aqueous cleavage of the Ga-O bond of Ga(OH)2(H2O)-OSn(OH)3 (a cluster model of an oxide of In, Ga, Zn or Sn, such as IGZO or ITO) by HF2⁻, 3 added explicit waters, c(etchant) = 1 mol/L, via initial addition of the new group to the metal by r²SCAN-D4/SMD//B3LYP-D4 (remark: this method missed its lab check; includes the metal's uptake of water; the metal may hold too few waters; forms with a further bridge, which can be much lower, were left out) → ΔG(INT1) at 25 °C relative to separated reactants (scissile bond intact, incoming non-water ligand coordinated to the metal) -99.5 kJ mol⁻¹, relative Gibbs energy of TS2 (Ga-F formation and H transfer, 25 °C, separated reactants = 0) -96.8 kJ mol⁻¹, Gibbs free energy change at 25 °C from the separated reactants to the second intermediate, with the bond intact and a new non-water ligand on the metal center -124.5 kJ mol⁻¹, ΔG(TS3, Ga–O cleavage) vs. separated reactants at 25 °C -85.8 kJ mol⁻¹
fluorinated (10-10) facet of wurtzite-phase ZnO carrying 11.9 F per square nanometre, ligand transfer F* + GeCl4 → Cl* + GeFCl3, which hands Cl to a top Zn atom (originally bonded to 4 F and 1 O), surface area of 1.34 nm² per cell by RPBE//r²SCAN+rVV10 (remark: not checked against measurements; the surface is metastable, as it has a lower form) → energy of the deepest well located, relative to the separated reactants 0.16 eV, ΔE_reaction, most strongly bound state found to noninteracting products -0.48 eV
clean β-Si3N4(0001) surface, Si atom (bonded to 2 H and 2 N, and to N of the surface) of intact adsorbed SiH2(NHtBu)2, surface concentration Γ = 0.67 nm⁻² by PBEsol ΔSCF on r²SCAN+rVV10 geometries (remark: not checked against measurements; the surface is metastable, as it has a lower form; partly dissociated, with a bond stretched by over 18%; at best metastable, as a reacted form is lower) → core-level Si 2p3/2 binding-energy shift (relative to Si bonded to 2 H and 2 N in gaseous SiH2(NHtBu)2) 0.39 eV
a-InGaZnO4 with 6.9 surface OH sites per nm², band of the symmetric C-H stretch of CH3 bonded to Si (the lower in wavenumber of 2 such; one mode per cell) at the reacting site after the step O-H* + O-SiMe2(NMe2)* → (O)2SiMe2* + HNMe2 (earlier: SiMe2(NMe2)2 binds at O-H and loses NMe2 as HNMe2), in-plane cell area of 1.2 nm² by rev-vdW-DF2 (remark: such values missed their lab check in r2SCAN+rVV10; one small patch, and a learned potential made the glass; the product may have lower forms) → harmonic vibrational wavenumber ν̃ 2901 1/cm
bilayer of α-In2Se3-type Al2Te3 (fourfold side down) on α-In2Se3-type Al2Te3 (fourfold side up) sliding from AcBbA BaAcB to AcBbA CbBaC stacking, stacking written from the bottom layer up, anion sites capitalized by rev-vdW-DF2 (remark: not checked against measurements; sensitive to the choice of valence shells; a change to the β form may be easier than sliding) → sliding barrier (out of AcBbA CbBaC stacking) 22.74 meV per unit cell, sliding barrier per area (out of AcBbA CbBaC stacking) 1.567 meV/Å², sliding barrier (out of AcBbA BaAcB stacking) 16.48 meV per unit cell
CaO in its bulk form in Fm-3m, etch reaction CaO(s) + 2 HCl(g) + 2 NH3(g) → CaCl2(NH3)2(g) + H2O(g) by r²SCAN+rVV10 → total reaction energy per atom removed -1.13 eV
rhodium (100) surface, bare before adsorption, with 7.0 × 10¹⁴ Br atoms/cm² adsorbed, reaction Br(g) → Br(surface), surface area of 1.15 nm² per cell by RPBE//r²SCAN+rVV10 (remark: r2SCAN+rVV10 missed its lab check; its electronic state is in doubt; r2SCAN+rVV10's magnetism here may be an artefact) → mean reaction energy between zero coverage and this coverage -2.57 eV
α-cristobalite SiO2(101) with 4.9 single silanols per nm², band of the O-H stretch of OH bonded to Al (one mode per cell) at the reacting site after the step Al-O-H* + HfCl4 → Al-O-HfCl3* + HCl (earlier: AlMe3 monomer binds at O-H and loses Me as CH4, then H2O replaces the grafted group's Me with OH, releasing CH4 (twice)), 1.6 nm² cell by rev-vdW-DF2 (remark: such values missed their lab check in r2SCAN+rVV10; the product may have lower forms) → harmonic vibrational wavenumber ν̃ 3760 1/cm